First-principles data

BaZrN2 (P4/nmm), (100) surface, 4.1 Å film by r²SCAN => γ_surf 0.89 J m⁻²
CaTl2Br4 (C2/m), (1 0 0)-oriented surface, 6.1 Å thick film by HISS (remark: doubtful: it includes the strain energy of another functional's geometry) => γ_surf 0.08 J m⁻²
MnFe2Ni (R-3m), (11-20)-oriented surface, 6.1 Å thick film by r²SCAN (remark: doubtful) => γ_surf 2.05 J m⁻²
Ti2ZnGe3 (Amm2), (1 1 0)-oriented surface, 7.7 Å thick film by r²SCAN => γ_surf 1.27 J m⁻²
TaAl (I41/amd), (1 1 0)-oriented surface, 11.1 Å thick film by HSE06 (remark: doubtful: it includes the strain energy of another functional's geometry) => γ_surf 2.44 J m⁻²
RhCu5 (P4/mmm), (101) surface, 10.0 Å film by PET-MAD-S 1.6 (machine-learned potential) => γ_surf 1.86 J m⁻²
CeRuSn (C2/m), (0 0 1)-oriented surface, 9.6 Å thick film by r2SCAN+SOC (remark: doubtful: it includes the strain energy of another functional's geometry) => γ_surf 1.20 J m⁻²
Au3Ag2In (P2/m), (001) surface, 6.4 Å film by HSE06 (remark: doubtful: it includes the strain energy of another functional's geometry) => γ_surf 0.74 J m⁻²
HfO2 (C2/m), (0 0 1)-oriented surface, 8.1 Å thick film by LDA (remark: doubtful: it includes the strain energy of another functional's geometry) => γ_surf 1.74 J m⁻²
Ti2PdCu2 (P4/nmm), (1 1 0)-oriented surface, 6.7 Å thick film by PBEsol => γ_surf 1.90 J m⁻²
ZrTi3N4 (I4/mmm), (1 0 0)-oriented surface, 6.5 Å thick film by SevenNet-0 (machine-learned potential) => γ_surf 1.35 J m⁻²
Ba3Mg2 (P4/mmm), (1 0 1)-oriented surface, 8.4 Å thick film by LDA (remark: doubtful: it includes the strain energy of another functional's geometry) => γ_surf 0.73 J m⁻²